{"formula": "Ga2SbAs", "sg": "Cm", "xc": "DFT (LDA)", "energy of mixing from GaSb and GaAs in the R-3m structure [meV/atom]": 7.428}